Simulation summary

Calculations on CoCu7 [P2_1/m, monoclinic] with HSEsol yield a calculated Eg of 0.00 eV.

With r2SCAN+D3(BJ)-ATM, we obtain for the (11-20) surface of Cd2Zn3Se5 [R3m] (6.1 Å film) a calculated Eg of 2.15 eV.

Calculations on a (001)-oriented surface of LuScO3 [Pnma, orthorhombic] (film thickness 10.6 Å) with DFT-HSE06 yield a calculated Eg of 4.84 eV.

Calculations on the (10-10) surface of CuBiS2 [R-3m] (10.8 Å film) with DFT-PBEsol yield a calculated Eg of 0.00 eV. Experimentally, bulk CuBiS2 (Pnma) has a band gap of 1.65 eV.